According to r²SCAN, monoclinic Cu1 In3 Sr2 (space group Cm) has a formation energy from the elements of -0.45 eV/atom.
According to r²SCAN, monoclinic Li2 S3 Sn2 (space group C2/m) has a formation energy from the elements of -0.88 eV/atom.